Computed values

When Al8CoNiRh6 (I4/mmm) is calculated with MACE-MPA-0 (machine-learned potential), the transverse wave speed cT in a polycrystalline solid is 3.617 km/s and the Debye temperature derived from elastic moduli is 508.8 K.
When As3Bi2La8PTe2 (C2/m) is calculated with PET-OMAD-S (machine-learned potential), the transverse wave speed cT in a polycrystalline solid is 1.746 km/s and the Debye temperature derived from elastic moduli is 185.5 K.
When LuPdAu3 (Cm) is calculated with PET-OMat-S (machine-learned potential), the transverse wave speed cT in a polycrystalline solid is 1.588 km/s and the Debye temperature derived from elastic moduli is 201.5 K.
We ran PET-MAD-S 1.6 (machine-learned potential) on LiAgCu16 (C2/m) and found that its transverse wave speed cT in a polycrystalline solid is 2.259 km/s and its Debye temperature derived from elastic moduli is 330.9 K.
When Al5AuGaLa (P4mm) is calculated with PET-OMAD-S (machine-learned potential), the transverse wave speed cT in a polycrystalline solid is 2.289 km/s and the Debye temperature derived from elastic moduli is 284.7 K.
When Li3PSe2Te2 (Pc) is calculated with PET-OMat-S (machine-learned potential), the transverse wave speed cT in a polycrystalline solid is 1.562 km/s and the Debye temperature derived from elastic moduli is 173.9 K.
When BiLa2Te2Y (C2) is calculated with r²SCAN, the transverse wave speed cT in a polycrystalline solid is 2.044 km/s and the Debye temperature derived from elastic moduli is 210.5 K.
When AlNiPt (Pnma) is calculated with PET-OMat-S (machine-learned potential), the transverse wave speed cT in a polycrystalline solid is 2.330 km/s and the Debye temperature derived from elastic moduli is 329.0 K.
When CdHg2Te4Zn (P-42m) is calculated with MACE-MPA-0 (machine-learned potential), the transverse wave speed cT in a polycrystalline solid is 1.499 km/s and the Debye temperature derived from elastic moduli is 152.8 K.
We ran PET-MAD-S 1.6 (machine-learned potential) on Al2GaIn2P3S3 (Pmm2) and found that its transverse wave speed cT in a polycrystalline solid is 2.736 km/s and its Debye temperature derived from elastic moduli is 317.9 K.
We ran HSEsol on AlMoTaW (I4/mmm) and found that its transverse wave speed cT in a polycrystalline solid is 2.319 km/s and its Debye temperature derived from elastic moduli is 309.3 K.
When Ba4O3S (P-43m) is calculated with PBEsol, the transverse wave speed cT in a polycrystalline solid is 1.095 km/s and the Debye temperature derived from elastic moduli is 121.1 K.
When AgNb3 (Fm-3m) is calculated with r²SCAN, the transverse wave speed cT in a polycrystalline solid is 1.950 km/s and the Debye temperature derived from elastic moduli is 251.8 K.
When As2Ga3N (Cmc21) is calculated with r²SCAN, the transverse wave speed cT in a polycrystalline solid is 3.282 km/s and the Debye temperature derived from elastic moduli is 412.4 K.
When S2Se3Sn4 (Cm) is calculated with MACE-MPA-0 (machine-learned potential), the transverse wave speed cT in a polycrystalline solid is 1.712 km/s and the Debye temperature derived from elastic moduli is 190.9 K.
When Ag2In2SSeTe2 (C2) is calculated with r²SCAN, the transverse wave speed cT in a polycrystalline solid is 1.561 km/s and the Debye temperature derived from elastic moduli is 168.4 K.